First-principles data

Crystal, Symmetry, System, observed, Functional, Result
trigonal SSe7W4, #156, -, -, rev-vdW-DF2, calculated largest Eg near the Fermi energy 0.815 eV; calculated HOMO-LUMO energy gap ΔEHL 0.815 eV
(10-10) wurtzite GaP surface, #186, 6.6 Å slab, GaP (F-43m): ionisation energy = 6.05 eV, HSE06@PBE, VBM depth below vacuum 5.76 eV